{"formula": "electron-impact ion-pair formation from gas-phase NiOCl giving NiO⁺ and Cl⁻", "xc": "PBE0-D3(BJ)//ωB97X-D3(BJ)", "remark": "not checked against measurements", "thermochemical threshold energy at 0 K [eV]": 9.24}